Simulation summary

bare Ir(111), reaction Pt(MeCp)Me3 → C9H15Pt* + H* (dissociative adsorption), 1.02 nm² cell | transition-state theory on rev-vdW-DF2//r²SCAN+rVV10 (remark: r2SCAN+rVV10 missed its lab check on barriers) | log10 of the rate constant of crossing the barrier in s⁻¹ (from the adsorbed state, 100 °C): 5.8 | log10 of the rate constant of crossing the barrier in s⁻¹ (from the adsorbed state, 200 °C): 7.3 | log10 of the rate constant of crossing the barrier in s⁻¹ (from the adsorbed state, 300 °C): 8.2 | log10 of the rate constant of crossing the barrier in s⁻¹ (from the adsorbed state, 400 °C): 8.9
Pt(111) with 8.4 F per nm² on its terrace, etch step *PtF5 + *F → PtF6(g) (the Pt is an adatom, and takes F from the terrace), 1.07 nm² cell | transition-state theory on r²SCAN+rVV10 (remark: not checked against measurements; its electronic state is in doubt; the products lie above the transition state) | log10 of the rate constant of crossing the barrier in s⁻¹ (from the start of the path, 25 °C): -4.8 | log10 of the rate constant of crossing the barrier in s⁻¹ (from the start of the path, 250 °C): 2.6 | log10 of the rate constant of crossing the barrier in s⁻¹ (from the start of the path, 600 °C): 6.5
(001)-(2×1) surface of Ge, clean away from the reaction site, reaction SiH2* → Si* + H2(g) (elimination from an adsorbed fragment; the group's H leaves with one of its own H atoms) bridging neighbouring atoms of two dimers in one row (Ge and Ge), surface cell area 2.56 nm² | transition-state theory on rev-vdW-DF2//r²SCAN+rVV10 (remark: not checked against measurements) | log10 of the rate constant of crossing the barrier in s⁻¹ (300 °C): -1.5 | log10 of the rate constant of crossing the barrier in s⁻¹ (400 °C): 0.8 | log10 of the rate constant of crossing the barrier in s⁻¹ (500 °C): 2.5
SiC (4H polytype, (0001) surface, one OH on every top Si), etch step (*C)3Si(OH) + HF(g) + H2O(g) → (*C)3SiF + H2O(g) + H2O(g) (HF replacing OH, with H2O as the proton's relay), 0.98 nm² supercell | transition-state theory on r²SCAN+rVV10 (remark: this method missed its lab check on barriers; on the hexagonally stacked one of this polytype's two terraces) | log10 of the rate constant of crossing the barrier in s⁻¹ (from the adsorbed state, 25 °C): -14.8 | log10 of the rate constant of crossing the barrier in s⁻¹ (from the adsorbed state, 250 °C): -3.9 | log10 of the rate constant of crossing the barrier in s⁻¹ (from the adsorbed state, 600 °C): 1.8